* 4H-silicon carbide (No. 186), Be substituting for C (Be_C), 4H polytype, charge +4, on the C site with 4 Si at 1.89 Å, atom: Si with 3 C at 1.82 to 1.89 Å and 1 Be at 2.32 Å, 2.1 Å from the defect: PBEsol ΔSCF on r2SCAN geometries (remark: such values missed their lab check; the frozen core may make Si's shifts 10 to 20% too large) core-level Si 2p binding-energy shift (relative to the same site in the perfect crystal) 1.82 eV, core-level Si 2p binding-energy shift (relative to the mean over Si's sites in the perfect crystal) 1.84 eV
* heterostructure of SiO2 on 4H-SiC with (11-20) substrate orientation, Si atom (bonded to 3 C at 1.88 Å and 1 Si at 2.15 Å; bonded to the added Si; 6.8 Å into the 4H-SiC from the interface) at Si on C's site (charge 0; 6.8 Å into the 4H-SiC from the interface) in a stack: r2SCAN ΔSCF on HSE06 geometries (remark: atoms' shifts narrowly missed their lab check; one small model of the interface; the frozen core made Si's shifts 12% too large in test molecules) core-level Si 2p binding-energy shift (relative to the mean line inside the 4H-SiC without the defect) -0.70 eV